Computed values

Task: estimate the rev-vdW-DF2 result for a ZrSSe (S-Zr-Se from the bottom) on ZrSe2 bilayer in AbC AbC stacking (stacking listed bottom to top, anions in uppercase, layers strained to a common in-plane lattice constant) (remark: not checked against measurements).
Answer: out-of-plane potential difference (top minus bottom, in vacuum) -26.7 mV, interlayer C-mode frequency (rigid-layer approximation) 18.1 cm^-1 and rigid-layer LBM frequency 35.7 cm^-1

Q: What does r²SCAN on HSE06 geometries give for F_O–Sr_Hf in monoclinic hafnium oxide (P21/c) (charge 0, spin 1/2, on the O site with 3 Hf at a mean 2.08 Å, about C1 symmetry, nucleus: O with 1 O at 2.09 Å and 4 Hf at 2.19 to 2.43 Å, 2.09 Å from the atom with the most spin) (remark: this charge is never the stable one)?
A: The quadrupolar coupling constant χ of oxygen-17 is -6.02 MHz and the spin density integrated over the atom's Voronoi cell is 0.399 electrons.

Task: estimate the HSE06 ΔSCF on r²SCAN+rVV10 geometries result for a C atom (bonded to O and 2 C, and to O of the surface) of intact adsorbed acetone on hydroxylated monoclinic ZrO2(-111) surface (4.5 bridging OH/nm²) (θ = 0.75 nm⁻²) (remark: not checked against measurements; a bond of the surface opens).
Answer: core-level C 1s binding-energy shift (relative to C bonded to O and 2 C in gaseous acetone) -1.26 eV

Task: estimate the optB88-vdW//rev-vdW-DF2 result for the dissociation step *CH2C → *CH2 + *C on the Al-terminated (100) facet of NiAl (remark: not checked against measurements).
Answer: ΔEr (each adsorbed species calculated separately) -0.93 eV

Q: What does DFT (r2SCAN) give for MgZnO2:F (space group Pmc2₁) with F substituting 6.25% of O, [F_O] = 2.6×10²¹ cm⁻³ (ordered alloy, periodic array of neutral dopants, site beside 2 Mg and 2 Zn, at the undoped r2SCAN lattice, site symmetry m, no spin-orbit coupling) (remark: not checked against measurements; another form is close in energy, and other methods may prefer it)?
A: The electron–dopant scattering potential (rms matrix element × cell volume) for states 0.96 Å⁻¹ apart and 1.88 eV from the band edge is 23 eV Å³.

Q: What does PBEsol ΔSCF on r²SCAN+rVV10 geometries give for a C atom (in C4H10GaO3; bonded to 2 H, C and Ga; C-C 1.51 Å, C-Ga 1.98 Å) of the adsorbed product of the step O-GaEt2* + O3 → O-GaEt(CH2CH2-OOOH)* (earlier: GaEt3 binds at O-H and loses Et as C2H6) on hydroxylated β-Ga2O3(010), with 5.8 terminal OH and 5.8 bridging OH per nm² (coverage 0.73 per nm²) (remark: not checked against measurements; the product may have lower forms)?
A: The C 1s BE shift from C bonded to 2 H, C and Ga in gaseous GaEt3 is -0.43 eV.

Task: estimate the rev-vdW-DF2 result for SiHCl3 adsorbed on Si-terminated tetragonal MoSi2(112) precovered with 5.6 I per nm² (1.24 nm² cell) (remark: this method missed its lab check on clean surfaces; the surface itself rearranges; the search may have missed a lower arrangement of the layer).
Answer: adsorbate binding energy (negative = attractive) -0.37 eV and adsorption energy penalty vs. the clean surface (positive = weaker binding) 0.03 eV

Task: estimate the PBEsol on rescaled r²SCAN geometries result for P bound to the Ni vacancy in Ni3Si (trinickel silicide) (Pm-3m) (P with 11 Ni and 1 Si neighbors, one Si leaving its site to form the antisite Si_Ni, incl. vacancy formation, μ_P from P2(g), μ_Ni from pure Ni) (remark: not checked against measurements).
Answer: heat of solution without zero-point correction -0.89 eV and solution energy including r2SCAN zero-point energy -0.87 eV

Task: estimate the HSE06 on r²SCAN geometries result for an O atom (bonded to 1 In and 2 Ga; 3.89 Å from the defect) at an O vacancy holding one H (charge -1; as H on metal; the missing O was bonded to 3 In and 1 Zn; nearest metals In at 2.0 Å, In at 2.1 Å, Zn at 2.4 Å, Zn at 3.2 Å and Zn at 3.2 Å) in In-Ga-Zn oxide (amorphous, 2:1:3 metal atomic ratio) (remark: such values missed their lab check; a learned potential made the glass; it may ionize in a larger cell; metals trap two of the electrons, and in HSE06 such forms are almost never as stable as charge +1; includes a lasting rearrangement of the glass).
Answer: oxygen-17 quadrupolar coupling C_Q 5.47 MHz

Q: What does RPBE ΔSCF on r²SCAN+rVV10 geometries give for a C atom (in a molecule with no bond to the surface; bonded to 2 H, C and Ga; one of 3 alike) of intact adsorbed GaEt3 on Ru(0001) with one fcc-bound H atom per top-layer Ru atom (θ = 0.99 nm⁻²) (remark: not checked against measurements)?
A: The core-level C 1s binding-energy shift (relative to C bonded to 2 H, C and Ga in gaseous GaEt3, after adding the adsorbate-free surface's work function) is -1.45 eV.

Q: What does DFT (r2SCAN) give for Mg migration by the interstitial mechanism in CaF2 (Fm-3m) (path: the lowest for long-range travel, charge +2) (remark: not checked against measurements)?
A: The Em is 2.14 eV.

Q: What does rev-vdW-DF2//r²SCAN+rVV10 give for the reaction AsH3(g) → AsH2* + H* (dissociative adsorption; AsH2 goes to the Al atom and H to the Sb atom) at two bonded surface atoms (bare Al and bare Sb) on clean AlSb(110) surface (lateral cell area of 1.61 nm²) (remark: not checked against measurements)?
A: The adsorption energy prior to reaction, negative for binding is -0.64 eV, the reaction energy ΔE, separated reactants → product is -0.30 eV and the reaction energy relative to the separated reactants, product at the best site found is -0.71 eV.

Task: estimate the RPBE on r²SCAN geometries result for Re on V's site in VN (P-6m2) (remark: not checked against measurements).
Answer: solution energy of Re relative to bulk Re and bulk V 2.04 eV

Task: estimate the r²SCAN ΔSCF on r²SCAN+rVV10 geometries result for a C atom (bonded to 3 H and C; one of 2 alike) of intact adsorbed acetylacetone (enol) on adsorbate-free In2O3(111) in the bixbyite structure (θ = 0.56 nm⁻²) (remark: at best metastable, as a reacted form is lower).
Answer: C 1s BE (vs. E_vac of the adsorbate-free surface, one-point calibration to experiment) 289.67 eV

Task: estimate the DD-PBE0 on HSE06 geometries result for Ca_Al–Zr_Al in wurtzite aluminum nitride (charge -1, spin 1/2, about Cs symmetry, nucleus: Al with 4 N at 1.84 to 1.90 Å, 3.21 Å from the atom with the most spin, mean of 2 alike).
Answer: spin density integrated over the atom's Voronoi cell 0.011 electrons

Task: estimate the hybrid DFT (HSE06) result for Al_Ge–Si_Ge in α-quartz germanium dioxide (charge 0, spin 1/2, about C1 symmetry, nucleus: O with 1 Ge at 1.82 Å and 1 Al at 1.87 Å, with the most spin) (remark: HSE06, which gave the structure, may spread the hole too far).
Answer: p-orbital spin population in the atom's PAW sphere 0.651 electrons

Q: What does PBEsol + Kubo-Greenwood give for the amorphous phase of Ta72N18O10 (melt-quench model, fixed atomic positions) (remark: the same calculation in r2SCAN missed its lab check on glasses; a learned potential made the glass)?
A: The ρ0 is 191 μΩ-cm.

Q: What does RPBE//rev-vdW-DF2 give for the reaction Cu(hfac)(cod)* → Cu(cyclo[CH2CH2CHCHCH2CHCHCH])(hfac)* + H* on Al-terminated θ-CuAl2(001) precovered with 21.9 Cu per nm² (1.83 nm² cell, cod: 1,5-cyclooctadiene, hfac: hexafluoroacetylacetonate) (remark: the surface itself rearranges; the layer rearranges into a lower form than its reference; an adsorbed state may be short-lived; it may split as it lands; the barrier may be far too high, as the path may not begin at the reactant's lowest pose; counts from the reactant's rearranged layer; the top may be too high, as its layer is in a higher form than the reactant's; the layer is metastable; the reactant is unbound in this method, so this means little)?
A: The barrier height from the adsorbed reactant to the transition state is 0.98 eV.

Q: What does TASK on r²SCAN geometries give for GaN (space group P63mc) doped with 2.7×10²¹ cm⁻³ Y (6.25% of the Ga sublattice) (periodically repeated neutral dopants, lattice constants fixed at the undoped r2SCAN values, no SOC) (remark: not checked against measurements)?
A: The number of free charge carriers in the host bands per impurity atom is 0.00.

Task: estimate the r²SCAN+rVV10 result for antipolar orthorhombic (Pbca) Hf0.5Zr0.5O2 with La on 6.25% of the cation sites, compensating vacancies on 1.56% of the O sites and uncompensated vacancies on 1.56% of the O sites (stress-free, one quasi-random Hf15Zr15La2O62 cell).
Answer: effective coordination number of La 6.1, average bond length lav of La 2.413 angstrom, effective coordination number of Hf 6.7, average bond length lav of Hf 2.134 angstrom, effective coordination number of Zr 6.6 and average bond length lav of Zr 2.146 angstrom

Task: estimate the r²SCAN+rVV10//rev-vdW-DF2 result for adsorbed MoO2Br2 on the Si-terminated (110) surface of Mo3Si at a preadsorbed Si coverage of 8.9 atoms nm⁻² (lateral cell area: 1.35 nm²) (remark: the same calculation in rev-vdW-DF2 missed its lab check on clean surfaces).
Answer: adsorbate binding energy (negative = attractive) -3.10 eV

Q: What does HSE06 ΔSCF on r²SCAN geometries give for a Zn atom (neighbours O at 1.91, 2.01 and 2.06 Å; H at 1.64 Å; nearest metal Zn at 2.87 Å; 1.64 Å from the defect) at an O vacancy holding one H (charge -1; as H on metal; the missing O was bonded to 2 Ga and 1 Zn; nearest metals Ga at 1.4 Å, Ga at 2.0 Å, Zn at 2.0 Å, Ga at 3.3 Å and Ga at 3.5 Å) in amorphous gallium-zinc oxide (1:1 Ga:Zn) (remark: not checked against measurements; a learned potential made the glass; metals trap two of the electrons; includes a lasting rearrangement of the glass; without the cell's charged background, about 0.2 eV higher per unit of positive charge)?
A: The ΔEB(Zn 2p) with respect to the pristine-film Zn average is 0.14 eV.

Q: What does DFT (r2SCAN) give for Zn at a Σ = 11 (113)[1-10] symmetric tilt GB in body-centred cubic Mo (Mo substitutional site, 2.3 Å off the boundary plane, 1 solute/0.99 nm²) (remark: this method missed its lab check)?
A: The segregation energy relative to a substitutional site in bulk Mo (negative = favorable segregation) is -0.25 eV.

Q: What does optB88-vdW//rev-vdW-DF2 give for AlCl3F adsorbed on Al-terminated Al3Ta(110) precovered with 8.6 F per nm² (lateral cell area: 1.4 nm²) (remark: the same calculation in rev-vdW-DF2 missed its lab check on clean surfaces; the surface itself rearranges; an adsorbed state may be short-lived)?
A: The E_f (vs. Al(s), HCl(g), HF(g), H2(g)) is -7.25 eV.